LC-ωPBE-D3(BJ)/SMD//B3LYP-D4 run on the aqueous cleavage of the Al-O bond of Al(OH)2(H2O)-OSi(OH)3 (a cluster model of a silicate of Al) by H3PO4, 3 further explicit waters, etchant at 1 mol/L, a path on which the metal first binds the new group (remark: this method missed its lab check; the metal has fewer neighbors than in many solids, so may react far more easily than its film; the metal may hold too few waters; ωB97M-V's barriers on metals are below measured ones; forms with a further bridge, which can be much lower, were left out) finished: Gibbs energy barrier at 25 °C (largest rise from the reactants or any minimum reached first) = 35.9 kJ/mol, log10 of the Eyring rate per bond in s⁻¹ (25 °C, 1 mol/L of etchant) = 6.5
rev-vdW-DF2//r2SCAN+rVV10 run on amorphous TiO2 with 4.1 OH/nm², reaction O-H* + butanal → O-(butanal·H)*, 1.46 nm² cell (remark: not checked against measurements; one patch of a glass that a learned potential made) finished: reaction energy (from the separated reactants to the adsorbed products) = -0.82 eV
r2SCAN+rVV10 run on Pca2₁ HfO2 with 3.12% Ba on cation sites, compensated by vacancies on 1.56% of O sites, (111) film at +2% biaxial strain, one quasi-random Hf31BaO63 cell, lowest unconstrained path found for polarization reversal in 32 formula units (remark: not checked against measurements) finished: switching barrier = 34.2 meV per formula unit
r2SCAN on HSE06 geometries run on 4H-SiC in P6_3mc, Si-site Co, 4H polytype, charge -2, spin 3/2, on the hexagonal site of Si, about C3v symmetry, nucleus: Si with 4 C at 1.83 to 1.90 Å, 3.07 Å from the atom with the most spin, mean of 3 alike finished: net spin on the atom (in its Voronoi cell) = 0.016 electrons
a mean-field microkinetic model on RPBE//rev-vdW-DF2 (worse than guessing on published processes) run on Ti(N(CH3)2)4/purge/Al(CH3)3/purge thermal ALD process for Al3Ti on Al3Ti(110) (Al termination), doses: 10 Pa for 2 s then 100 Pa for 10 s, with 5 s purges (remark: this model missed its lab check; the model has no sink for the precursor's carbon, so any that stays limits growth; saturation is unsure, as dense layers rebuild the surface; no growth of Al3Ti, with solid C favoured; that may be false, as this functional puts deposition too far uphill; the co-reactant alone keeps depositing its own metal; not yet steady) finished: net Al growth per cycle (300 °C) = 0.32 atoms/nm², net Ti growth per cycle (300 °C) = 0.00 atoms/nm²
r2SCAN-D4//ωB97X-D3(BJ) run on reaction Si(O)HBr(g) + e⁻ → SiHBr⁺(g) + O⁻(g) + e⁻ (remark: not checked against measurements) finished: thermochemical threshold energy at 0 K = 13.45 eV
ωB97X-D3(BJ) run on gaseous Al(OH)⁺, doublet, cation of: hydroxoaluminium finished: Al-O distance = 1.600 Å
r2SCAN run on TaC in Fm-3m, Co diffusing by the vacancy mechanism, on Ta's site, paired with a vacancy of Ta, rich limits set by the pure elements or spontaneous vacancies, ignoring other compounds (remark: this method missed its lab check; diffusion in real samples may be far faster) finished: activation energy of diffusion with equilibrium vacancies (Ta-rich) = 6.89 eV, activation energy of diffusion with equilibrium vacancies (C-rich) = 6.26 eV
transition-state theory on rev-vdW-DF2//r2SCAN+rVV10 run on Si(110) surface with its remaining dangling bonds terminated by H, reaction Ge2H6(g) → GeH3* + GeH3* (dissociative adsorption; GeH3 goes to the Si atom and GeH3 to the Ge atom) at two bonded surface atoms (bare Si and bare Ge), 1.25 nm² cell (remark: r2SCAN+rVV10 missed its lab check on barriers) finished: log10 of the rate constant of crossing the barrier in s⁻¹ (from the adsorbed state, 800 °C) = 10.3, log10 of the rate constant of crossing the barrier in s⁻¹ (from the adsorbed state, 1000 °C) = 10.7
transition-state theory with Eckart tunneling on ωB97M-V//ωB97X-D3(BJ) run on gas-phase protolysis Ir(EtCp)(cod) + CH3OH → Ir(CH3O)(cod) + EtCpH, EtCpH: 1-ethylcyclopentadiene, cod: 1,5-cyclooctadiene (remark: this method missed its lab check on rates; in ωB97M-V at 300 °C it's limited by the products' separation, so only an upper bound; part of the path wasn't followed, so the barrier may be higher) finished: log10 of the reaction probability per collision (100 °C, high-pressure limit) = -26.1, log10 of the reaction probability per collision (200 °C, high-pressure limit) = -20.2, log10 of the reaction probability per collision (300 °C, high-pressure limit) = -16.7, log10 of the reaction probability per collision (400 °C, high-pressure limit) = -14.8
r2SCAN run on amorphous InGaZnO_x (In/Ga/Zn molar ratio 3/1/2), O atom (bonded to 2 In and 1 Ga; 2.89 Å from the defect) at an O vacancy (charge +2; the missing O was bonded to 3 In and 1 Ga; nearest metals Ga at 2.2 Å, In at 2.3 Å, In at 2.4 Å, In at 2.5 Å and Zn at 3.2 Å) (remark: such values missed their lab check; a learned potential made the glass) finished: quadrupole coupling C_Q of ¹⁷O = 3.83 MHz, field-gradient asymmetry η = 0.53
r2SCAN+rVV10 run on amorphous InGaZnO4 with 6.9 OH groups/nm², surface O atom (bonded to Zn and Ga, and to O of the adsorbate; 0.6 Å below the adsorbate-free surface's top heavy atom) beside intact adsorbed O3, coverage 0.86 per nm² (remark: one small patch, and a learned potential made the glass; the surface is metastable, as it has a lower form; a bond of the surface opens) finished: bond length O-Zn = 1.93 Å, bond length O-Ga = 1.98 Å, bond length O-O (to the adsorbate) = 1.49 Å
HSE06 run on an As dangling bond (backed by one Al, one Ga and one In) with added F near the interface of Al2O3 on As-terminated In0.5Ga0.5As(001), 0.8 Å into the In0.5Ga0.5As from interface 2, the lower As-terminated (001) face of In0.5Ga0.5As against Al2O3 (remark: one site in one model; the passivant doesn't stay bonded at the defect; the defect moves or rebonds away from this site; this method missed its lab check) finished: isotropic As-75 hyperfine coupling of the atom with the most spin (charge state -1) = 96.6 MHz
HSE06 run on alpha-quartz SiO2 in P3_221, Si-site Pd, net spin 2 μB at charge 0 and 1 μB at charge -1, in a metastable form at charge 0 (remark: a lower state was found; such values missed their lab check) finished: emission width at 0 K (electron capture at charge 0) = 0.54 eV, emission width at 0 K (hole capture at charge -1) = 0.54 eV
vdW-DF2 run on NH adsorbed on TiN(111), with a full layer of NH in the places of the next N, coverage 1.08 per nm², intact (remark: an idealized termination; a bond of the surface opens) finished: shortest bond from adsorbate N to surface Ti = 1.74 Å
RPBE//rev-vdW-DF2 run on surface reaction Al(C2H5)2(ads) + TaF5(ads) → Al(C2H5)2F(ads) + TaF4(ads) on Al-terminated Al3Ta(110) (remark: this method puts whole depositions too far uphill) finished: reaction energy (each species adsorbed separately) = -0.75 eV